Simulation summary

When the B_C defect in 3C-silicon carbide (space group F-43m) (3C polytype, charge +1, spin 1, about C3v symmetry, nucleus: C with 4 Si at 1.87 to 1.89 Å, 3.08 Å from the atom with the most spin, mean of 3 alike) is calculated with DD-PBE0 on HSE06 geometries (remark: the ground state is unsure), the isotropic ¹³C hyperfine coupling a is 1.10 MHz, the axial ¹³C hyperfine coupling b (A∥ = a + 2b) is 1.65 MHz and the net spin on the atom (in its Voronoi cell) is 0.029 electrons.